According to DFT (PBEsol), the (010) σ-Ni2P2O7 surface (P21/c) (slab thickness = 14.7 Å) (remark: not the ground state) has a net magnetic moment μ of 0.36 μB/atom.
At the DFT (PBEsol) level, the (110) HfTa2Mn3 surface (P4/mmm) (slab thickness = 8.6 Å) shows a net magnetic moment μ of 0.40 μB/atom.
According to HSEsol, a (100) surface slab of MnCo4Ni4 (thickness: approx. 11 Å, indexing: ordered cell, substitution: Pd for outermost Ni) has a net magnetic moment μ of 1.59 μB/atom.
According to HSE06+D3, CuGeO3 (C2/m) (remark: not the ground state) has a net magnetic moment μ of 0.20 μB/atom.
According to PBEsol+SOC, the (001) Ce2Ni2Sn surface (Immm) (slab thickness = 3.9 Å) has a net magnetic moment μ of 0.40 μB/atom.
According to DFT (PBEsol), a (0001) surface slab of HfTa2Nb2 (thickness: approx. 10 Å, indexing: ordered cell, substitution: Ti for outermost Ta) has a net magnetic moment μ of 0.18 μB/atom.
At the DFT-LDA level, Mn5Si (P4/mmm) shows a net magnetic moment μ of 0.00 μB/atom.
According to r²SCAN+D3(BJ)-ATM, TiTaO4 (P2/c) has a net magnetic moment μ of 0.17 μB/atom.
At the HSE06 hybrid DFT level, the (010) double perovskite Ca2CrSbO6 surface (slab thickness = 11.0 Å) shows a net magnetic moment μ of 0.20 μB/atom.
According to HSE06 hybrid DFT, the (11-20) CrTiHfN3 surface (P3m1) (slab thickness = 4.6 Å) (remark: not the ground state; doubtful: the cells may be in different spin or electronic states, so their differences needn't come from the stated change) has a net magnetic moment μ of 0.69 μB/atom.
According to DFT (PBEsol), a (110) surface slab of Fe2Ge (around 11 angstroms thick, outermost iron swapped out for manganese) has a net magnetic moment μ of 1.30 μB/atom.
At the DFT (PBEsol) level, ScCr2Ga4 (I4/mmm) shows a net magnetic moment μ of 0.06 μB/atom.